| Crystal | Case | Functional | Remark | Result |
|---|---|---|---|---|
| one copper atom incorporated substitutionally on the silicon sublattice of tetragonal MoSi<sub>2</sub> at 4.5 Å below the Mo/Si-terminated (110) surface | - | RPBE on rescaled rev-vdW-DF2 geometries | the same calculation in rev-vdW-DF2 missed its lab check on pure metals; run without spin, though it may be magnetic | substitution energy of Cu for Si relative to bulk Cu and bulk Si 1.69 eV |
| one molybdenum atom incorporated on the nickel sublattice of NiSi at 0.5 Å below the Ni/Si-terminated (111) face | indices refer to a cell with b < a < c | r2SCAN+rVV10 on rescaled rev-vdW-DF2 geometries | the same calculation in rev-vdW-DF2 missed its lab check on pure metals | E<sub>sub</sub> (Mo from Mo(s), Ni to FM Ni(s)) 1.65 eV; segregation energy ΔE<sub>seg</sub> referenced to a like site 4.0 Å beneath the surface (negative values favour this site) 0.12 eV |